formula, method, energy referenced to the starting point [eV]
"Si: silicon with 3 P added and 4 Si removed, in charge state +1, structure 6c9660", PBEsol, -0.31
"HfO2: monoclinic HfO2 with 2 Al and 2 H added, and 2 Hf and 1 O removed, in charge state +2, structure 2c1fae", DFT (r2SCAN), 0.05